Simulation summary

1. GaN, Ge(Ga)-Cd(Ga), charge +1, spin 1/2, about C1 symmetry, nucleus: Ga with 4 N at 1.93 to 1.95 Å, 1.95 Å from the atom with the most spin, the higher in isotropic coupling's size of 2 such: HSE06 (remark: the isotropic part lacks core polarization) isotropic hyperfine parameter a(⁶⁹Ga) -86.6 MHz, ⁶⁹Ga anisotropic hyperfine parameter b (A∥ = a + 2b) 1.29 MHz